DFT results

With DFT (r2SCAN), we obtain for SiO2 [No. 182] ([11-20] axis strained by -2.4%, remaining dimensions unchanged) an electron band mass of 0.56 m_e. In the lab, SiO2 (amorphous) shows an electron mass of 0.5 m_e (film, tunnelling effective mass, thermally grown thin oxide, Fowler-Nordheim tunnelling).

With DFT (r2SCAN), we obtain for Hg4Mg2SeTe5 [No. 8] an electron band mass of 0.04 m_e.

Calculations on C28H14O6 [No. 14] (under 2 GPa) with rVV10 (remark: doubtful: the cell isn't fully relaxed) yield an electron band mass of 1.94 m_e.

Calculations on ordered Mg0.5Zn0.5Se [No. 122] with DFT (PBEsol) yield an electron band mass of 0.14 m_e.

Calculations on the cesium silver hafnium sulfide Cs2Ag2HfS4 [No. 21] with DFT (r2SCAN) yield an electron band mass of 0.38 m_e.

With r2SCAN+D3(BJ), we obtain for C7H11NO5 [No. 2] (remark: doubtful) an electron band mass of 7.01 m_e.

With DFT (PBEsol), we obtain for the cesium rubidium technetium oxide CsRb2TcO4 [No. 82] an electron band mass of 1.42 m_e.

With DFT (r2SCAN), we obtain for ordered Al1.5Ga0.5Se3 [No. 8] an electron band mass of 0.42 m_e.

Calculations on TlNiAlF6 [P312] (+2.4% biaxial strain in the (0001) plane) with PBEsol+U yield an electron band mass of 4.07 m_e.

With BLYP, we obtain for ScTlS2O8 [No. 164] (remark: doubtful) an electron band mass of 1.12 m_e.

With DFT (r2SCAN), we obtain for Zn3Pb2S4Se [No. 119] (remark: doubtful: the gap is so narrow that the bands may be inverted) an electron band mass of 1.21 m_e.

Calculations on C8H6Se2 [P21/c] (at 3 GPa) with r2SCAN+D3(BJ) (remark: doubtful: two programs disagree under rVV10) yield an electron band mass of 1.66 m_e.